Simulation summary

Bi4 Cd3 Mg1 Ti4 (space group Amm2) | PET-OMat-S (machine-learned potential) | atomic volume: 23.5 Å3/atom
La1 Ni1 Sn1 (space group P6₃/mmc) | PET-OMat-S (machine-learned potential) | atomic volume: 24.1 Å3/atom
Ag2 Cl4 Cu1 Li1 (space group Amm2) | GFN1-xTB (tight binding) | atomic volume: 22.9 Å3/atom
Al3 Co5 (space group P3m1) | EAM (force field) (remark: doubtful: it relaxed to a cell whose proportions differ from the given one's by over 8%) | atomic volume: 12.9 Å3/atom
Nb6V7 (space group R-3m) | PET-OMat-S (machine-learned potential) | atomic volume: 15.9 Å3/atom
Hg1 Se1 Te1 Zn1 (space group P1), P1 ordered phase, 58% dissimilar pairs | MACE-MPA-0+D3(BJ) (machine-learned potential) | atomic volume: 28.7 Å3/atom
Al4 As4 Se1 Zn1 (space group R3m) | DFT-PBEsol | atomic volume: 22.8 Å3/atom
Al10 Cu2 Mo1 W3 (space group P4/mmm), ε_biax = -1% in the (001) plane | DFT-PBEsol | atomic volume: 14.2 Å3/atom
Co1 In6 (space group P4/mmm), +2% strain applied along the [100] axis | DFT-r2SCAN | atomic volume: 23.3 Å3/atom
Hf1 Se3 Sr1 (space group Amm2) | PET-MAD-S 1.6 (machine-learned potential) | atomic volume: 28.4 Å3/atom
Al1 Ca2 Ni2 (space group Immm) | MACE-MPA-0 (machine-learned potential) | atomic volume: 20.1 Å3/atom
Se4 Te3 (space group C2/m), 1.5 GPa | r2SCAN+D3(BJ) | atomic volume: 28.4 Å3/atom